{"formula": "gas-phase DI process e⁻ + SiCl3(O2CH) → 2e⁻ + SiCl3⁺ + O2CH", "xc": "PBE0-D3(BJ)//ωB97X-D3(BJ)", "remark": "not checked against measurements", "reaction threshold energy from thermochemistry at 0 K [eV]": 12.67}